{"compound": "Ba2PdAuBi2", "space_group": "P-6m2", "method": "r2SCAN+rVV10", "barium electric field gradient (Vzz) [×10²¹ V/m²]": -1.82, "EFG asymmetry (Ba)": 0.00, "unsigned quadrupole coupling constant (QCC) of Ba [MHz]": 10.4, "maximum barium nuclear quadrupole resonance (NQR) frequency [MHz]": 5.19, "palladium electric field gradient (Vzz) [×10²¹ V/m²]": 3.43, "EFG asymmetry (Pd)": 0.00}
{"compound": "Ag3NpBr8", "space_group": "R-3m", "method": "r2SCAN+rVV10", "on-site magnetic moment m_Ag [μB]": -0.12, "on-site magnetic moment m_Np [μB]": 2.97}